At the HSE06 hybrid DFT level, a (0 0 1) slab of Zr$_{4}$CuSe$_{4}$S$_{4}$ (No. 216) (5.2 Å slab) shows a calculated bandgap of 0.00 eV.
At the r2SCAN meta-GGA level, a (1 0 0) slab of AgNiO$_{2}$ (No. 12) (10.4 Å slab) shows a calculated bandgap of 0.17 eV.
According to B1WC, Al$_{4}$Se$_{3}$STe$_{2}$ (No. 8) has a calculated bandgap of 3.36 eV.
At the r2SCAN meta-GGA level, BaVNiAsP (No. 20) shows a calculated bandgap of 0.00 eV.
At the vdW-DF2 level, Al$_{2}$B$_{2}$PSb$_{2}$As (No. 8) shows a calculated bandgap of 0.00 eV.
At the SG4 level, the (001) surface of Nb4O5 (P42/nmc) (4.8 Å film) shows a calculated bandgap of 0.00 eV.
At the optB88-vdW level, a (1 0 0) slab of CaMg$_{2}$Zn$_{9}$ (No. 12) (12.7 Å slab) shows a calculated bandgap of 0.00 eV.
According to EV93, CsYMnBr$_{6}$ (No. 149) has a calculated bandgap of 2.82 eV.
According to HSE06 hybrid DFT, a (11$\bar{2}$0) slab of Ta$_{2}$MoCrN$_{4}$ (No. 187) (7.1 Å slab) has a calculated bandgap of 0.00 eV.
At the HISS level, Ni3Ti-type TiPd$_{3}$ shows a calculated bandgap of 0.00 eV.
According to HSE06 hybrid DFT, a (100)-cut slab of Au$_{4}$Cu$_{5}$Zn (≈13-Å-thick layer with the outermost Au substituted by Ag, indices in the ordered crystal's lattice basis) has a calculated bandgap of 0.00 eV.
At the HSE06 hybrid DFT level, a (11$\bar{2}$0)-cut slab of ordered YAs$_{0.5}$Sb$_{0.5}$ (≈8-Å-thick layer with the outermost Y substituted by Lu, indices in the ordered crystal's lattice basis) shows a calculated bandgap of 0.33 eV.
According to BLYP, SrMnIrP2 (I-4m2) has a calculated bandgap of 0.00 eV.
According to HSE12s, a (10$\bar{1}$1)-cut slab of Mg$_{8}$Ag$_{6}$Sn (≈13-Å-thick layer with the outermost Ag substituted by Zn, indices in the ordered crystal's lattice basis) has a calculated bandgap of 0.00 eV.
According to HSE06 hybrid DFT, TiTa$_{2}$NbC$_{4}$ (No. 119) has a calculated bandgap of 0.00 eV.
At the HSE06 hybrid DFT level, a (1 0 0) slab of Zr$_{4}$N$_{5}$ (No. 87) (3.6 Å slab) shows a calculated bandgap of 0.00 eV.
At the HSE06 hybrid DFT level, a (1 1 0) slab of TaNbSn (No. 107) (12.4 Å slab) shows a calculated bandgap of 0.00 eV.
At the HSE03 level, the (0001) surface of Mg3Zr4 (P63/m) (12.4 Å film) shows a calculated bandgap of 0.00 eV.
At the GGA-PBEsol level, a (1 1 0) slab of In$_{2}$AlAs$_{3}$ (No. 36) (8.2 Å slab) shows a calculated bandgap of 1.38 eV.
At the GGA-PBEsol level, a (1 0 0) slab of LaPt$_{2}$Ge (No. 63) (10.2 Å slab) shows a calculated bandgap of 0.00 eV.
At the r2SCAN meta-GGA level, a (1 0 0) slab of VPd$_{7}$ (No. 139) (9.7 Å slab) (remark: doubtful) shows a calculated bandgap of 0.00 eV.
According to HSE06 hybrid DFT, a (0 0 1) slab of NiCu$_{3}$ (No. 59) (12.9 Å slab) has a calculated bandgap of 0.00 eV. Measurements on bulk Cu0.75Ni0.25 (alloy, Fm-3m) find a band gap of 0 eV (metallic, no gap).
According to HSE06 hybrid DFT, a (0 0 1) slab of Ag$_{4}$Al$_{3}$ (No. 12) (13.0 Å slab) has a calculated bandgap of 0.00 eV.
According to HSE06 hybrid DFT, Pt$_{8}$Ni (No. 139) has a calculated bandgap of 0.00 eV.